First-principles data

We ran r2SCAN+rVV10 on Li₃Ag₃Sb₂S₆ (P1) and found that its density is 4.48 g/cm³, its energy above competing phases is 28 meV/atom and its cohesive energy is 3.37 eV/atom.
We ran PBE on RbCaCl₃ (Pnma) and found that its density is 2.48 g/cm³, its energy above competing phases is -22 meV/atom and its cohesive energy is 3.70 eV/atom.
We ran r2SCAN+rVV10 on FeCl₂ (P6₃/mmc) and found that its density is 3.54 g/cm³, its energy above competing phases is 102 meV/atom and its cohesive energy is 3.56 eV/atom. In experiments on FeCl2 (R-3m), the cohesive energy is 3.47 eV per atom (heats of formation). In experiments on FeCl2 (lawrencite, R-3m), the density is 3.16 g/cm³ (specific gravity).
We ran r2SCAN+rVV10 on TlAlAs₂O₆ (P312) and found that its density is 5.58 g/cm³.